DFT results

Mg<sub>4</sub>Si<sub>3</sub>GeP<sub>2</sub>As<sub>6</sub> (P1) was studied in PET-OMAD-S (machine-learned potential), where its polycrystalline transverse sound velocity equals 2.695 km/s and its elastic-constant Debye temperature T<sub>D</sub> equals 316.2 K.
Within PET-OMAD-S (machine-learned potential), Sc<sub>5</sub>GeSe<sub>2</sub>S<sub>3</sub> (C2/m) is found to have a polycrystalline transverse sound velocity of 3.394 km/s and an elastic-constant Debye temperature T<sub>D</sub> of 412.4 K.
Within SevenNet-l3i5 (machine-learned potential), Eu<sub>4</sub>NiPtCu<sub>2</sub>Al<sub>8</sub> (Cm) is found to have a polycrystalline transverse sound velocity of 2.002 km/s and an elastic-constant Debye temperature T<sub>D</sub> of 244.7 K.
Within PBEsol, ZnGeSbAs (I2<sub>1</sub>2<sub>1</sub>2<sub>1</sub>) is found to have a polycrystalline transverse sound velocity of 2.389 km/s and an elastic-constant Debye temperature T<sub>D</sub> of 270.0 K.